PBEsol gives the band of the O-H stretch of hydrogen-bonded OH bonded to Si (the lower in wavenumber of 2 such; one mode per cell) at the reacting site before the step In-O-H* + HfCl4 → In-O-HfCl3* + HCl (earlier: InMe3 binds at O-H and loses Me as CH4, then H2O replaces the grafted group's Me with OH, releasing CH4 (twice)) on α-cristobalite SiO2(101) slab bearing 4.9 single silanols (≡Si-OH) per square nanometer of surface (simulation cell of 1.6 nm²) (remark: not checked against measurements) a surface-normal component of the infrared intensity per cell of 190 km/mol.